a Ge dangling bond (backed by two Ge and one Si) near the interface of SiO2 on relaxed Si0.25Ge0.75(001), 0.5 Å into the Si0.25Ge0.75 from interface 2, total charge 0, reaction: Ge• + HCl → Ge-Cl + H by HSE06 (remark: one path at one site in one model; a route with other bond changes is lower; not checked against measurements) → TS energy referenced to the separated reactants, neutral dangling bond and gas-phase HCl 1.41 eV
silicon dangling bond back-bonded to three oxygen atoms near the interface of SiO2 with Si0.75Ge0.25(110) coherently strained to Si, 4.3 Å into the amorphous SiO2 from interface 2, total charge 0, reaction: Si• + HCl → Si-Cl + H by r²SCAN+rVV10 (remark: one path at one site in one model; an end point may not be fully relaxed; a higher saddle may be missing; not checked against measurements) → TS energy referenced to the separated reactants, neutral dangling bond and gas-phase HCl 0.90 eV